DFT results

crystal; symmetry; system; experimental value; theory; remark; result
tantalum mononitride (TaN); P-62m, hexagonal; (10-10) slab, film thickness 16.3 Å; TaN (phase not stated): work function = 4.3 eV (film, approximate, gate metal); DFT-PBE; -; work function 4.36 eV
BiSbSe2I2; Pmc2_1, orthorhombic; -; -; r²SCAN+rVV10; doubtful: it includes the strain energy of another functional's geometry; enthalpy of formation -0.55 eV/atom
C4As3PTe2; -; two-dimensional crystal; -; DFT-PBEsol; doubtful; work function 4.60 eV
TaNb3P2N2; Pm; -; -; PET-OMat-S (machine-learned potential); doubtful: the cell and its end members may not have kept one structure; E_mix (ref. TaNb3N4 and TaNb3P4, both Pmm2) 174 meV/atom
BiSb5Se3Te6; Cm; sheet, 2 layers; -; PBE+D3(BJ); -; calculated energy gap 0.39 eV
ordered Mg0.5Zn0.5Te; P3m1, trigonal; Cl substituting for Te (next to 3 Mg and 1 Zn), sublattice concentration 1/18; -; revPBE+D3(BJ); -; "calculated largest spacing between adjacent energy levels near the Fermi level 1.480 eV; calculated E_LUMO − E_HOMO 0.000 eV"
face-centered cubic magnesium metal; -; (3 1 1) slab, film thickness 8.1 Å; Mg (P63/mmc): work function = 3.7 eV (in vacuum); DFT-PBEsol; -; work function 3.66 eV
RuCoAl2; Fm-3m, cubic; (1 1 0) slab, film thickness 6.2 Å; -; PET-OMat-S (machine-learned potential); -; specific surface energy 2.15 J m⁻²